Within r2SCAN+rVV10, holmium-doped ZrO2 in the polar Pca2_1 phase, Ho on 12.5% of cation sites with compensating V_O on 3.12% of O sites (stress-free, one quasi-random Zr28Ho4O62 cell) (remark: a more distorted form of the stress-free polar phase is lower) is found to have a mean static permittivity (at fixed strain) of 25.5, a static permittivity along the long axis a (at fixed strain) of 20.6, a static permittivity along b (at fixed strain) of 25.2 and a static permittivity along the polar axis c (at fixed strain) of 30.8. Within ωB97X-D3(BJ), the reactant complex of the gas-phase oxidative addition Rh(MeCp) + CH3CH2I → Rh(C2H5)(MeCp)I (triplet) is found to have an entropy at 298 K and 1 bar relative to the separated reactants of -148.4 J/(mol K), a total Hirshfeld charge on the first reactant's atoms of -0.16 e and a net spin population on the first reactant's atoms of 1.88.